S5 Se3 Sn4 (Cm), (001) plane strained biaxially by -1.6% by PBEsol -> longest distance from Sn to its first shell of neighbours 2.693 Å, strain normal to the (001) plane 0.687 %
Nd1 Si2 Zn2 (I4/mmm) by r2SCAN -> net magnetic moment 0.70 μB per atom
Cu3 In2 Ni3 (R3m), 3 GPa by PBEsol -> volume 12.8 Å³ per atom
S3 Se1 Sn2 (Ima2), (001) plane strained biaxially by +1% by PBEsol -> lattice constant a 7.551 Å, lattice constant b 10.56 Å, lattice constant c 7.318 Å, density 4.698 g/cm³, mean distance to the nearest neighbour 2.598 Å, shortest distance from Sn to its first shell of neighbours 2.571 Å